DFT results

the gas-phase dissociative electron attachment e⁻ + TaO2Br → TaOBr⁻ + O by PBE0-D3(BJ)//ωB97X-D3(BJ) (remark: not checked against measurements) -> thermochemical threshold energy at 0 K 5.04 eV
low-density a-InGaZnO4 model with ρ = 4.75 g·cm⁻³, O atom (bonded to 2 In and 2 Zn; 3.41 Å from the defect) at an O vacancy (charge +2; the missing O was bonded to 3 In; nearest metals In at 2.2 Å, In at 2.3 Å, In at 2.6 Å, Ga at 3.3 Å and Zn at 3.7 Å) by DFT-r2SCAN (remark: such values missed their lab check; a learned potential made the glass; includes a lasting rearrangement of the glass) -> quadrupole coupling C_Q of ¹⁷O -3.37 MHz, field-gradient asymmetry η 0.51
trivalent silicon defect bonded to three Si atoms near the interface of HfO2/SiO2 on Si(001), 0.7 Å into the Si from interface 4, the lower (001) face of Si against SiO2, Fermi level at the VBM of Si, against H2 molecules by DFT-r2SCAN (remark: one site in one model; not checked against measurements) -> formation energy from the H-passivated site (charge 0) 0.99 eV, formation energy from the H-passivated site (charge -1) 1.52 eV
gaseous CH2SiH3, name: silylmethyl radical by ωB97M-V//ωB97X-D3(BJ) -> change in the cation's energy on relaxing from the neutral's geometry (the cation is rearranged) -2.56 eV, change in the anion's energy on relaxing from the neutral's geometry -0.26 eV
dried amorphous SiO2 surface exposing strained Si sites (free OH density 1.4 nm⁻²), reaction O-H* + Hf(NMe2)4 → O-Hf(NMe2)3* + HNMe2 (Hf(NMe2)4 = tetrakis(dimethylamido)hafnium) at a full inhibitor layer of butanethiol (bound by BuSH → C4H9S* + H*; 0.7 per nm²), cell footprint 1.45 nm² by r2SCAN+rVV10 (remark: not checked against measurements; from a constrained structure, not a true saddle; one patch of a glass that a learned potential made; the slab has a lower form) -> transition-state energy (relative to the separated reactants) -1.03 eV, activation barrier (from the adsorbed state) 1.12 eV
slab of Si0.5Ge0.5(100)-(2×1) with one H at each end of every surface dimer, recoil ejection of GeH from the surface, kick along the outward normal to the group GeH as a whole, which has 2 Ge-Ge and 1 Ge-Si bonds to the surface and whose Ge lies 1.45 Å below the highest atom, 1.22 nm² cell at 0 K by RPBE on r2SCAN geometries (remark: not checked against measurements) -> frozen-atom removal energy (to take neutral GeH far away with every atom frozen) 5.15 eV
gas-phase reaction TiF2Cl2 → TiF2Cl + Cl by a collision-limit estimate on r2SCAN-D4//PBE0-D3(BJ) (remark: not checked against measurements) -> log10 of an upper bound on the high-pressure rate constant in s⁻¹ (200 °C) -28.8, log10 of an upper bound on the high-pressure rate constant in s⁻¹ (300 °C) -20.8, log10 of an upper bound on the high-pressure rate constant in s⁻¹ (400 °C) -15.2
Ca-doped polar orthorhombic Hf0.5Zr0.5O2 (Pca2₁) with Ca on 9.38% of cation sites and charge-compensating vacancies on 4.69% of O sites, zero stress, single Zr15Hf14Ca3O61 SQS, lowest-energy unconstrained switching path found, 32 f.u. reversed by DFT-r2SCAN (remark: not checked against measurements; a more distorted form of the stress-free polar phase is lower) -> switching barrier 0.2 meV per formula unit
In dopant on the Al sublattice at the (10-10)-plane 180° domain wall in wurtzite AlN, IDB*-type inversion domain wall (zigzag), defect in the 0 charge state, areal defect density 1/93 Å⁻², flat-wall migration by r2SCAN on r2SCAN+rVV10 geometries (remark: not checked against measurements) -> barrier for the wall to step through the defect (easier direction) 3.351 eV, barrier for the wall to step through the defect (harder direction) 3.423 eV, highest overall climb for the wall to pass the defect (easier direction) 3.511 eV, highest overall climb for the wall to pass the defect (harder direction) 3.519 eV, barrier for the same area of wall without the defect 3.110 eV
SiH2F adsorbed on Si-terminated TaSi2(10-12) by RPBE//rev-vdW-DF2 (remark: the same calculation in rev-vdW-DF2 missed its lab check) -> formation energy (against HF(g), SiH4(g) and H2(g)) -1.33 eV
Gd-doped polar orthorhombic Hf0.5Zr0.5O2 (Pca2₁) with Gd on 6.25% of cation sites and charge-compensating vacancies on 1.56% of O sites, 0% biaxially strained (111) film, disorder represented by a single Hf15Zr15Gd2O63 SQS, concerted polarization flip, polar and spacer layers exchanging roles by HSE06 on r2SCAN+rVV10 geometries (remark: 4f levels left out) -> calculated band gap (at the transition state) 5.18 eV
gas-phase ligand exchange Al(CH3CH(CH3)O)(CH3)2 + AlCl3 → Al(CH3CH(CH3)O)(CH3)Cl + Al(CH3)Cl2 by r2SCAN-D4//ωB97X-D3(BJ) (remark: not checked against measurements) -> reaction enthalpy at 298 K -28.7 kJ/mol
Rh(Me-amd) adsorbed on Rh(111), Me-amd: N,N'-dimethylacetamidinate by rev-vdW-DF2 -> net Bader charge on the adsorbate -0.09 e, work function change on adsorption (one adsorbate per 1.01 nm²) -1.66 eV, highest harmonic wavenumber of the adsorbate 3089 cm-1
amorphous oxide with a metal composition of In:Ga:Zn = 5:1:6, O atom (bonded to 2 In, 1 Ga and 1 Zn; 2.83 Å from the defect) at interstitial H (charge -1; as H on metal; nearest metals Zn at 1.6 Å, In at 2.0 Å, Zn at 3.0 Å, Ga at 3.1 Å and Zn at 3.2 Å) by HSE06 on r2SCAN geometries (remark: such values missed their lab check; a learned potential made the glass; usually not the lowest form at this charge) -> quadrupole coupling C_Q of ¹⁷O -3.18 MHz
Cu(111) (clean surface), ordered monolayer of the phosphonic acid C11H23O3P (R-PO(OH)2 → RPO3H* + ½ H2, R = undec-10-enyl), 5.21 × 10¹⁴ molecules/cm², 2 per cell by BEEF-vdW on rev-vdW-DF2 geometries (remark: this kind of calculation missed its lab check; such changes were mostly too negative) -> change in work function on coating -0.53 eV
CHCHCHC adsorbed on the N/Ti-terminated TiN(100) surface by optB88-vdW//rev-vdW-DF2 (remark: the same calculation in rev-vdW-DF2 missed its lab check) -> formation energy (against CH4(g) and H2(g)) 6.01 eV